Computed values

## tetragonal Zn$_{3}$BeO$_{4}$ (I$\bar{4}$2m, #121)
DFT (r2SCAN) results
lowest optical-branch frequency at the BZ center (negative for an imaginary mode): 144.8 cm⁻¹

## cubic Ir$_{3}$CaB (Pm$\bar{3}$m, #221)
AM05 results
density of electronic states g(E) within roughly 0.2 eV on either side of the Fermi level: 0.390 states/eV per atom

## cubic AcSCl (F$\bar{4}$3m, #216)
DFT (r2SCAN) results
mean atomic volume: 29.3 Å³ per atom

## trigonal HgCd$_{5}$Te$_{6}$ (P31m, #157)
Stillinger-Weber (force field) results
lowest optical-branch frequency at the BZ center (negative for an imaginary mode): 49.94 cm⁻¹

## orthorhombic HgCs$_{2}$Br (Cmcm, #63)
DFT (LDA) results
remark: doubtful
density of electronic states g(E) within roughly 0.2 eV on either side of the Fermi level: 0.399 states/eV per atom

## WAl2Cu (P4/mmm)
LAK results
mean atomic volume: 14.4 Å³ per atom

## KNaC2N2 (C2/c)
DFT-PBEsol results
polycrystalline shear modulus in the Voigt-Reuss-Hill approximation: 6.55 GPa
aggregate Young's modulus Y (VRH): 17.56 GPa
highest Gamma-point phonon wavenumber of the calculated cell: 2099 cm⁻¹
Voigt-Reuss-Hill Poisson ratio ν$_{VRH}$: 0.341
polycrystalline longitudinal sound velocity: 4.009 km s⁻¹
v$_{t}$ (polycrystal): 1.971 km s⁻¹

## rhombohedral AlKSbH (R3m, #160)
DFT-PBEsol results
C33: 42.30 GPa
C44: 10.62 GPa
Voigt-Reuss-Hill Poisson ratio ν$_{VRH}$: 0.255
polycrystalline longitudinal sound velocity: 3.997 km s⁻¹
v$_{t}$ (polycrystal): 2.291 km s⁻¹
θ$_{D}$ from the mean sound velocity: 257.5 K